With r²SCAN, we obtain for a freestanding (010) thin film (t = 0.9 nm) of platinum silicide (Pnma, No. 62) (5 monolayers, 300 K, transport along [100], projected onto atomic spheres) a ballistic conductance projected onto layer 1 from the top (Pt + Si), normalized to the total of 24.8 %, a ballistic conductance projected onto layer 2 from the top (Pt + Si), normalized to the total of 17.0 % and a ballistic conductance projected onto layer 3 from the top (Pt + Si), normalized to the total of 16.3 %.
With r2SCAN + T-matrix and Boltzmann transport, we obtain for a C substitutional on Sb (C(Sb)) in zinc-blende aluminum antimonide ([defect] = 1×10²⁰ cm⁻³, q = -1, ignoring scattering from mobile carriers) (remark: this method missed its lab check on dopants that give free carriers; the defect's scattering is probably a little low) a κ_lat at 300 K with the defect modeled as a pure force-constant perturbation of 30.3 W m⁻¹ K⁻¹.
Calculations on the etch step (*Ge)SiF3 + F(g) → *Ge• + SiF4(g) (F• breaking the last Si-Ge back bond, from the Si side; once the site has reacted with 2 F2; Ge in place of three of the site's Si neighbours) on Si(100)-(2×1) slab fully F-capped at the dimers, one F per dimer atom (surface area of 1.18 nm² per cell) with r2SCAN+rVV10 (remark: this method missed its lab check on barriers; no saddle was found; semilocal DFT tends to lower or remove radicals' barriers) yield a reaction barrier with respect to the path's starting point of 0.00 eV and an overall barrier height with desorption, max(E_j − E_i) for state j after state i of 0.53 eV.
Calculations on Pca2_1 HfO2:(Al,Ce) with 12.5% Al and 6.25% Ce on the cation sublattice and 3.12% charge-compensating V_O on the O sublattice (fully relaxed Hf26Al4Ce2O62 supercell, one special quasi-random structure) with r2SCAN+rVV10 yield an effective number of nearest neighbors of Al of 5.2, a d_mean(Al), bond length of 1.915 Å, an effective number of nearest neighbors of Hf of 6.5, a d_mean(Hf), bond length of 2.118 Å, an effective number of nearest neighbors of Ce of 6.6 and a d_mean(Ce), bond length of 2.271 Å.
With rev-vdW-DF2//r2SCAN+rVV10, we obtain for the reaction C6H6N* + H2O → aniline + OH* at a full inhibitor layer of aniline (bound by aniline → C6H6N* + ½ H2; 5.4 per nm²) on clean Cu(111) surface (A = 1.48 nm² per cell) (remark: r2SCAN+rVV10 missed its lab check on layers' densities and losses; the reference surface relaxed to a lower form) an activation barrier from the adsorbed state of 0.24 eV, a transition-state energy referenced to the reactants at infinite separation of 0.24 eV, a reaction energy to the adsorbed products, relative to the separated reactants of 0.08 eV, an E(separated products) − E(separated reactants) of 0.18 eV, a reaction energy from the separated reactants to the separated products, with the surface annealed of 0.03 eV and a desorption energy of the gaseous by-product of 0.10 eV.
Calculations on gaseous ZnC10H15 in the saturated vapor over solid Zn2(C5Me5)2 (crystalline molecular solid, P-1 symmetry, primitive-cell Z = 2) with rev-vdW-DF2 (remark: this method missed its lab check on differences between like compounds; melting and decomposition are ignored; this method overstates metal-organics' vapor pressures, on average over tenfold; a very soft mode may overstate the entropy and pressure; this functional's sublimation energies depend on the pseudopotentials) yield a mole fraction at the temperature giving a vapor pressure of 1 Torr of 6.4e-12.
Calculations on a free-standing [110] NW (diameter 1.5 nm) of AlPt (P213, No. 198) (84 atoms per unit cell, composition Al42Pt42, T = 300 K, transport along the wire axis) with RPBE on rescaled r2SCAN geometries (remark: not checked against measurements; functionals differ widely on its moments; the k-mesh may miscount a channel) yield a Sharvin conductance of 4.52 G₀, a ballistic conductance per unit area of 0.193 ×10¹⁵ S/m², an area-normalized ballistic conductance relative to bulk of 0.853, a ratio of electrical conductivity to that of the bulk for a common constant relaxation time of 0.374 and a majority-spin fraction of the ballistic conductance of 51 %.
With r2SCAN+rVV10 on r2SCAN geometries, we obtain for one impact of a neutral 35 eV Ar atom on surface-fluorinated monoclinic HfO2(-111) (F areal density 18.3 nm⁻²) (incident along the normal, aimed at a point 0.1 Å from the middle of the widest gap between the top atoms, on a line that passes 1.73 Å from F 1.0 Å above the top and 1.85 Å from F 0.3 Å above the top, slab at 0 K) (remark: not checked against measurements; one trajectory, not a mean; too near zero to tell its sign) a total-energy difference, final state (relaxed slab, departed species at rest) minus initial state (undisturbed slab, free projectile) of 0.06 eV.
With one-shot HSE06 on r2SCAN+rVV10 orbitals and geometries, we obtain for a free-standing (110) film of 12 cation layers cut from anatase (I41/amd) TiO2 (with 1 H2O taken up on each face per 25 Å² cell) (remark: not checked against measurements; sensitive to the arrangement of H) an IE shift vs. bare film (from bulk E_v, avg. of both faces) of 0.57 eV.
With HSE06, we obtain for Si on Zr's site next to interstitial F in monoclinic ZrO2 (P21/c) (in its lowest form at each charge) (remark: not checked against measurements) a change in defect formation energy at -1.5% volumetric strain under hydrostatic deformation, charge state -1, Fermi level at the VBM of 297 meV, a change in defect formation energy at +1.5% volumetric strain under hydrostatic deformation, charge state -1, Fermi level at the VBM of -266 meV, a strain-induced shift in formation energy under -2% in-plane biaxial strain on (001), q = -1, E_F = E_VBM of 251 meV, a strain-induced shift in formation energy under +2% in-plane biaxial strain on (001), q = -1, E_F = E_VBM of -382 meV, a formation energy change ΔE_form at the VBM for defect charge -1 (uniaxial stress ∥ [100], -1% strain) of 114 meV and a formation energy change ΔE_form at the VBM for defect charge -1 (uniaxial stress ∥ [100], +1% strain) of -119 meV.
With harmonic transition-state theory on optB88-vdW//rev-vdW-DF2, we obtain for the reaction Ti(CH2)* → Ti* + CH2* on Si-terminated C49-TiSi2(021) (axes a < c < b) (remark: the same calculation in rev-vdW-DF2 missed its lab check on barriers; the saddle has no imaginary mode on a rigid slab; an earlier saddle may be higher) a base-10 logarithm of the forward reaction rate constant in s⁻¹ at 200 °C of 9.7, a base-10 logarithm of the forward reaction rate constant in s⁻¹ at 300 °C of 10.3, a base-10 logarithm of the forward reaction rate constant in s⁻¹ at 400 °C of 10.7 and a 300 °C reverse rate constant per site at unit coverages, log10(k/s⁻¹) of 10.0.
With optB88-vdW//rev-vdW-DF2, we obtain for the N2/Rh(211) adsorption system (remark: the same calculation in rev-vdW-DF2 missed its lab check on binding energies) a ΔG of adsorption at 200 °C and a pressure of 10 Pa, harmonic adsorbate model of 0.25 eV, a ΔG of adsorption at 300 °C and a pressure of 10 Pa, harmonic adsorbate model of 0.46 eV and a ΔG of adsorption at 400 °C and a pressure of 10 Pa, harmonic adsorbate model of 0.68 eV.